Within r2SCAN+rVV10, TcHBrCl6 (P1) is found to have a net moment of 0.00 μB per atom.